HSE06 + SOC predicts that electrons in Ruddlesden–Popper Na2La2Ti3O10 has a thermopower at 900 K for a doping level of 1e+18 cm⁻³ of -561 μV/K, a thermopower at 900 K for a doping level of 1e+19 cm⁻³ of -362 μV/K and a thermopower at 900 K for a doping level of 1e+20 cm⁻³ of -166 μV/K.

r2SCAN+rVV10 predicts that 3R-WSe2 (absolute temperature 300 K) has a median vg of heat-carrying phonons along the κ_max direction of 2.3 km/s and a median relaxation time τ of the heat carriers in the direction of maximum thermal conductivity of 44 ps.